{"formula": "amorphous phase of In-Ga-Zn-O with 1:3:2 cation stoichiometry", "case": "Ga atom (bonded to 4 O at 1.80 to 1.92 Å), no defects, quench #2", "xc": "LAK on r2SCAN geometries", "remark": "such values missed their lab check; a learned potential made the glass", "⁷¹Ga quadrupole coupling C_Q (eQV_zz/h) [MHz]": -19.7}
{"formula": "the reaction SiFI3* → SiI3* + F* on Si-terminated NiSi2(111)", "xc": "rev-vdW-DF2", "remark": "this method missed its lab check; the path may rise further; only an estimate, as no saddle converged", "ETS − EIS, with the adsorbed reactant as initial state [eV]": 0.34, "saddle-point energy with respect to the gaseous reactant [eV]": -0.34}
{"formula": "D03 Cu3Al", "case": "crystal structure from r2SCAN", "xc": "r2SCAN + Boltzmann transport with a constant mean free path", "remark": "not checked against measurements; the lattice has imaginary phonons at 295 K in one or more functionals", "orbital magnetoresistance with the field perpendicular to the current (three-axis average, field × mean free path = 100 T nm) [%]": 0.70, "orbital magnetoresistance with the field perpendicular to the current (three-axis average, field × mean free path = 1000 T nm) [%]": 17, "three-axis-averaged longitudinal orbital magnetoresistance at Bλ = 100 T·nm [%]": 0.24, "three-axis-averaged longitudinal orbital magnetoresistance at Bλ = 1000 T·nm [%]": 7.5}
{"formula": "a-Al2O3 (7.2 OH/nm²)", "case": "Xe atom (no bond to the surface) of reacted XeF2 (split into Xe (with no bond to the surface) and 2 × F (on Al)), 0.90 nm⁻² coverage", "xc": "PBEsol ΔSCF on r2SCAN+rVV10 geometries", "remark": "its lab check passed, but had no case like this; one small patch, and a learned potential made the glass; the surface is metastable, as it has a lower form; other products may be lower", "Xe 3d5/2 BE (vs. E_vac of the adsorbate-free surface, one-point calibration to experiment) [eV]": 675.63}